DFT results

[r2SCAN] zincblende InP, C_In, charge +1: separation between the carbon atom and each of its 4 nearest phosphorus atoms = 1.99 Å, radial force constant k_r between C and each of its 4 nearest P neighbours = 3.5 eV/Å²
[PBEsol] cubic GaP, C_Ga, charge +1: separation between the carbon atom and each of its 4 nearest phosphorus atoms = 1.98 Å, radial force constant k_r between C and each of its 4 nearest P neighbours = 4.3 eV/Å²